DFT results

PBEsol gives CSn$_{13}$ in I-4m2, No. 119 a N(E) within ~0.4 eV of E$_{F}$ of 0.218 states/eV per atom. PBEsol predicts that CoRuSi$_{4}$ in R-3m, No. 166 (P = 10 GPa) has a N(E) within ~0.4 eV of E$_{F}$ of 0.373 states/eV per atom. mBEEF predicts that S$_{7}$Sn$_{5}$ in P-3m1, No. 164 has a N(E) within ~0.4 eV of E$_{F}$ of 0.353 states/eV per atom. MGGAC gives Al$_{4}$Hf$_{4}$NiPd$_{7}$ in P-43m, No. 215 a N(E) within ~0.4 eV of E$_{F}$ of 0.545 states/eV per atom. PBEsol+SOC gives Ag$_{3}$Ni$_{5}$Sn$_{4}$Zr$_{4}$ in P-43m, No. 215 (with the lattice vectors of Zr$_{4}$Ag$_{3}$Pd$_{5}$Sn$_{4}$) a N(E) within ~0.4 eV of E$_{F}$ of 0.440 states/eV per atom. LAK gives MoTa$_{2}$W$_{9}$ in P-3m1, No. 164 (biaxially strained by +1.6% in the (11-20) plane) a N(E) within ~0.4 eV of E$_{F}$ of 0.359 states/eV per atom. N12 predicts that Ta4HfSSe9 in R3m has a N(E) within ~0.4 eV of E$_{F}$ of 0.588 states/eV per atom. TM gives Mo6Al7 in R-3m (+2% uniaxial strain along [0001]) a N(E) within ~0.4 eV of E$_{F}$ of 0.584 states/eV per atom. PBEsol predicts that anticotunnite magnesium silicide (under uniaxial strain of -1.6% in the [001] direction) has a N(E) within ~0.4 eV of E$_{F}$ of 0.214 states/eV per atom, a strain energy of 1.637 meV per atom and a tension-positive uniaxial stress of -1.838 GPa. rev-vdW-DF2 gives TiSn3S7Te in P3m1 (+2.4% uniaxial strain along [11-20]) (remark: doubtful: the average over energy may be far from the value at the Fermi level itself, and can even change the other way) a N(E) within ~0.4 eV of E$_{F}$ of 0.347 states/eV per atom. rSCAN predicts that Ni$_{7}$PdSi$_{8}$ in Cm, No. 8 (biaxially strained by +2% in the (010) plane) has a N(E) within ~0.4 eV of E$_{F}$ of 0.294 states/eV per atom. HSEsol gives CdPb$_{3}$Zr$_{5}$ in P6$_{3}$/mcm, No. 193 a N(E) within ~0.4 eV of E$_{F}$ of 0.595 states/eV per atom. PBEsol gives VRu2Ga in P4/mmm a N(E) within ~0.4 eV of E$_{F}$ of 0.513 states/eV per atom and an energy relative to the Fm-3m ordering of 37.65 meV per atom. PBEsol gives IrMo$_{3}$PtRu in Amm2, No. 38 (under uniaxial strain of -1.2% in the [001] direction) a N(E) within ~0.4 eV of E$_{F}$ of 0.777 states/eV per atom and a tension-positive uniaxial stress of -4.505 GPa. LDA predicts that 1T''-vanadium ditelluride in C2/m, No. 12 has a N(E) within ~0.4 eV of E$_{F}$ of 0.693 states/eV per atom. optB88-vdW gives Ti3Mo13 in Amm2 a N(E) within ~0.4 eV of E$_{F}$ of 0.676 states/eV per atom. HSE06 predicts that Co$_{3}$V in P6$_{3}$/mmc, No. 194 (biaxially strained by -2% in the (10-10) plane) has a N(E) within ~0.4 eV of E$_{F}$ of 0.328 states/eV per atom, a strain energy of 16.48 meV per atom and a mean in-plane stress (negative in compression) of -13.13 GPa. r2SCAN+rVV10 predicts that TiMo3SSe7 in Cm (at 1 GPa) has a N(E) within ~0.4 eV of E$_{F}$ of 0.312 states/eV per atom. r2SCAN gives Ag$_{2}$GeSn$_{3}$Te$_{6}$ in C2/m, No. 12 a N(E) within ~0.4 eV of E$_{F}$ of 0.319 states/eV per atom. HSE06 gives InAl2N2As in P3m1 (on the lattice of GaAl2N2As) a N(E) within ~0.4 eV of E$_{F}$ of 0.195 states/eV per atom. PBEsol gives AlGa$_{6}$La$_{8}$Tl in Fmm2, No. 42 a N(E) within ~0.4 eV of E$_{F}$ of 1.120 states/eV per atom. rVV10 predicts that TaSn3SSe7 in P3m1 has a N(E) within ~0.4 eV of E$_{F}$ of 0.262 states/eV per atom, a shear modulus (VRH average) of 19.40 GPa, a Hill Young's modulus E$_{H}$ of 49.43 GPa, an elastic stiffness constant C$_{11}$ of 102.2 GPa, an elastic stiffness constant C$_{12}$ of 31.13 GPa and an elastic stiffness constant C$_{13}$ of 16.54 GPa. SCAN predicts that TaNbC2 in Cm has a N(E) within ~0.4 eV of E$_{F}$ of 0.321 states/eV per atom. rVV10 gives C₆H₁₂AgN₂O₈ in P1̄ (under biaxial strain of -1.2% in the (001) plane) a N(E) within ~0.4 eV of E$_{F}$ of 0.097 states/eV per atom, a strain energy of 0.267 meV per atom and a mean in-plane stress (negative in compression) of -0.361 GPa. BLYP predicts that Cd$_{3}$Se$_{5}$Sn$_{3}$Te in P4mm, No. 99 has a N(E) within ~0.4 eV of E$_{F}$ of 0.183 states/eV per atom. LDA gives Nb4GaC3 in P63/mmc (+1.6% biaxial strain in the (0001) plane) a N(E) within ~0.4 eV of E$_{F}$ of 0.315 states/eV per atom. PBEsol+SOC predicts that Al$_{4}$CoU in P-62m, No. 189 (under uniaxial strain of +3% in the [0001] direction) (remark: doubtful) has a N(E) within ~0.4 eV of E$_{F}$ of 1.152 states/eV per atom, a largest local magnetic moment (spin contribution) of 1.084 μ_B and a maximum magnitude of the site-projected orbital moment of 1.158 μ_B. SCAN gives Zr4CoPt3Ge4 in Pm a N(E) within ~0.4 eV of E$_{F}$ of 0.473 states/eV per atom. MS-B86bl predicts that MnPt$_{10}$ in C2/m, No. 12 has a N(E) within ~0.4 eV of E$_{F}$ of 1.141 states/eV per atom, a spin polarisation of the electronic states near the Fermi level of 11.29 % and a largest local magnetic moment (spin contribution) of 3.899 μ_B. PBEsol predicts that AlAu$_{3}$Pd$_{3}$Pt in C2/c, No. 15 has a N(E) within ~0.4 eV of E$_{F}$ of 0.439 states/eV per atom, a shear modulus (VRH average) of 50.49 GPa, a Hill Young's modulus E$_{H}$ of 139.5 GPa, a ν (Hill average) of 0.382, a longitudinal wave speed c$_{L}$ in a polycrystal of 4.152 km/s and a S-wave velocity of the polycrystalline material of 1.815 km/s. PBEsol predicts that Co$_{2}$Cu$_{6}$Ni$_{3}$Pt$_{5}$ in P1, No. 1 (ordering with P1 symmetry, 47% of pairs unlike) has a N(E) within ~0.4 eV of E$_{F}$ of 1.008 states/eV per atom, a spin polarisation of the electronic states near the Fermi level of -37.10 %, a largest local magnetic moment (spin contribution) of 1.803 μ_B and a configurational energy relative to the ordered P1 structure containing 59% unlike pairs of 23.38 meV per atom. HSE06 predicts that AlCN$_{2}$Ti$_{2}$ in I4mm, No. 107 (P = 8 GPa) has a N(E) within ~0.4 eV of E$_{F}$ of 0.180 states/eV per atom.